First-principles data

Within HSE06 hybrid DFT, Ti2WMoC4 (space group P2/m) is found to have a calculated band gap Eg of 0.00 eV.

Within r2SCANh, YLiSe2 (space group P-3m1) is found to have a calculated band gap Eg of 2.42 eV.

Within HSE06 hybrid DFT, TaV2N3 (space group P4/mmm) is found to have a calculated band gap Eg of 0.00 eV.

Nb3Te2 (space group I4/mmm) (-2% biaxial strain parallel to (001)) was studied in rVV10, where its calculated band gap Eg equals 0.00 eV.